DFT results

DFT-r2SCAN gives KVO2 (space group #33) a theoretical E_g^dir of 0.21 eV.
DFT-PBE predicts that TlFeF4 (space group Ama2) has a theoretical E_g of 1.9 eV.
DFT-r2SCAN predicts that Cr2CoIr2B4 (space group #65) has a V/N of 10 Å^3/atom.
DFT-r2SCAN predicts that La2GeI2 (space group #164) has a magnetization M of 0.0 Bohr magnetons per atom.
DFT-r2SCAN gives NaMnTe2 (space group #149) a crystal density of 5.14 g/cm³, an energy above the lowest-energy combination of other phases of 96 meV per atom, a cohesive energy E_c of 2.87 eV/atom and a N(E_F) of 0.32 per eV per atom. In experiments on NaMnTe2 (P3m1), the density is 4.068 g/cm³ (single crystal, X-ray density, single-crystal X-ray diffraction).
r2SCAN+rVV10 predicts that HgAu2SeS (space group #144) has a V/N of 25 Å^3/atom.
r2SCAN+U gives CsFeF3 (space group #15) a theoretical E_g of 2.8 eV.
DFT-PBE gives MnInO3 (space group Pnma) a magnetization M of 0.8 Bohr magnetons per atom.
DFT-r2SCAN predicts that ScTiBe4 (space group #164) has a largest atomic magnetic moment of 0.94 μ_B, a saturation magnetization of 0.25 T, a Fermi-level spin polarization magnitude of 17 % and a magnetic energy difference ΔE = E_other − E_FM (lowest-energy other order) of 4 meV per magnetic atom.
a study of an altermagnet's splitting in HSE06 (with r2SCAN's k-mesh correction) gives KCu3O4 (space group #123) a mean altermagnetic spin-splitting energy calculated with the HSE06 hybrid functional of 0.090 eV.
DFT-r2SCAN gives PbPtF6 (space group #148) a V/N of 13 Å^3/atom.
DFT-r2SCAN gives Si3P4 (space group #121) (spin-restricted) a V/N of 19 Å^3/atom.